Nb1 O5 Ta1 [P2/m, monoclinic]
functional: DFT (PBEsol)
remark: doubtful
harmonic mean of the directional hole effective masses: 5.138 m₀

S4 Sn1 V1, two-dimensional structure
functional: DFT (PBE)
average distance from each atom to its closest neighbor: 2.425 angstrom
out-of-plane distance between the outermost atoms: 2.873 angstrom
cell parameter a: 3.470 angstrom
length of lattice vector b: 6.292 angstrom
mean distance between the vanadium site and the 6 closest atoms: 2.403 angstrom

Co1 Ni4 Si10 [C2/m, monoclinic], -1% equibiaxial strain in (001)
functional: DFT (PBE)
DOS within ~0.4 eV of E_F: 0.230 states/eV per atom
strain energy E_s: 1.807 meV per atom
average in-plane normal stress (+ tensile, − compressive): -2.058 GPa

AlTaO₄ (aluminium tantalate) [C2/m, monoclinic]
functional: LAK
remark: doubtful: it includes the strain energy of another functional's geometry
enthalpy of formation: -3.29 eV atom⁻¹